Calculations on AgCuCdSnS4 [I-4] with HISS+SOC yield a calculated energy gap of 1.6 eV.
Experimentally, ScN (Fm-3m) has a Debye temperature of 721 K. Calculations on B1 ScN with DFT-LDA yield a ν_H of 0.194, a polycrystalline P-wave velocity of 10.15 km/s, a v_t (polycrystal) of 6.256 km/s and an elastic Debye temperature θ_D of 928.0 K.
Calculations on ordered LiIn0.5Ga0.5Se0.5Te1.5 [P1] (at a pressure of 6 GPa) with HSE06 hybrid DFT yield a V/N of 22 A^3/atom.
With DFT (PBEsol), we obtain for BaSrCaWO6 [F-43m] a calculated E_g^dir of 2.842 eV.
Calculations on AgBS2 [C2/m] (constrained to the AgBSe2 lattice) with PET-MAD-S 1.6 (machine-learned potential) yield a softest optical mode frequency at q = 0 (negative if unstable) of 62.29 1/cm.
Calculations on LiZnH3 [R-3c] with HISS yield a bulk modulus B_0 of 27 GPa.
With PBEsol+DMFT, we obtain for TiAl3-type VPt3 (+2% biaxial strain parallel to (100)) a calculated energy gap of 0.0 eV.
Calculations on CsLiSnBr4Cl2 [C2] with AM05 yield a formation energy per atom of -1.3 eV atom⁻¹.
With HSE06 hybrid DFT, we obtain for Cs3NaTe [Pm-3m] a calculated E_g^dir of 0.843 eV.
Calculations on Zn4SeS2Te [Cm] with DFT (PBEsol) (remark: doubtful) yield a direction-averaged optical dielectric constant of 7.188 and a polarization-averaged long-wavelength refractive index of 2.681.
Calculations on Mn2PtGe [P4/mmm] (uniaxially strained by -3.6% along [100]) with optB86b-vdW+SOC yield a net magnetic moment μ of 1.5 μB per atom.
Calculations on ordered Rb0.75K0.25H [Cmmm] with HSEsol (remark: doubtful) yield an electron effective mass of 0.48 m0.
Calculations on LiSn2I5 [C2] with HSE06 hybrid DFT yield a softest optical mode frequency at q = 0 (negative if unstable) of -42.82 1/cm.
Calculations on ZrP2 [P6/mmm] with DFT (PBEsol) yield an electronic DOS in a window of about ±0.2 eV centered on the Fermi energy of 0.584 states/eV per atom and a mean Fermi velocity ⟨v_F⟩ of 7.120 10⁵ m/s.
Calculations on TiTaGaAl [Pmmm] with vdW-DF-cx yield a formation energy per atom of -0.3 eV atom⁻¹.
With optPBE-vdW, we obtain for Sc2Co3Ga [R-3m] a softest optical mode frequency at q = 0 (negative if unstable) of 86.76 1/cm.
With HSE06 hybrid DFT, we obtain for CsLiHgS2 [I-4m2] a ρ of 5.127 g/cc, a mean nearest-neighbour (NN) spacing of 2.801 Å, a unit-cell parameter a of 4.269 Å, a lattice parameter c of 14.38 Å and an average nearest-neighbor distance at the 4-coordinate S site of 2.573 Å.
With DFT (PBEsol), we obtain for Hg4SnSe5 [I4/mmm] an electronic DOS in a window of about ±0.2 eV centered on the Fermi energy of 0.332 states/eV per atom, a Voigt–Reuss–Hill shear modulus of 23.98 GPa, an isotropic Young's modulus in the Voigt–Reuss–Hill (VRH) scheme of 64.41 GPa, an elastic tensor component C11 of 101.0 GPa, an elastic tensor component C12 of 59.87 GPa and an elastic tensor component C13 of 48.53 GPa.
With DFT-LDA, we obtain for MoCl6 [P-31m] (at a pressure of 1.5 GPa) a calculated energy gap of 0.6 eV.
With PET-OMAD-S (machine-learned potential), we obtain for Cs2BaCaZnSe4 [Cm] (+1% biaxial strain parallel to (010)) an E_strain of 0.603 meV per atom and an average in-plane stress (tensile positive) of 0.267 GPa.
With HSE06 hybrid DFT, we obtain for LaRh2GeP [I4mm] a V/N of 17 A^3/atom.
In experiments on unstrained SnO (P4/nmm), the smallest direct gap is 2.27 eV. With HISS, we obtain for SnO [Pmn21] (strained +2.25% in shear between [100] and [010]) a calculated E_g^dir of 3.050 eV.
Calculations on HfTiMoPd [F-43m] with PET-OMat-S (machine-learned potential) yield a Voigt–Reuss–Hill shear modulus of 63.39 GPa, an isotropic Young's modulus in the Voigt–Reuss–Hill (VRH) scheme of 168.2 GPa, an elastic tensor component C11 of 254.1 GPa, an elastic tensor component C12 of 115.7 GPa, an elastic tensor component C44 of 59.79 GPa and a ν_H of 0.327.
With r²SCAN+SOC, we obtain for ReB2-type RuB2 [P63/mmc] (+2% uniaxial strain along [0001], other dimensions held) (remark: doubtful) an electronic DOS in a window of about ±0.2 eV centered on the Fermi energy of 0.349 states/eV per atom.